Computed values

r2SCAN+SOC predicts that tetragonal CaMg₂SbN (P4/mmm, #123) has a valence-band split-off energy of 0.44 eV, a magnitude of the valence-band spin splitting of 0.00 meV, a VB spin-splitting coefficient α of 0.00 eV Å, a conduction-band spin splitting of 0.00 meV and a spin-splitting parameter α of the conduction band of 0.00 eV Å.